When Cs4HFBr2 (P2/m) is calculated with DFT-LDA, the V/N is 34.2 A^3/atom.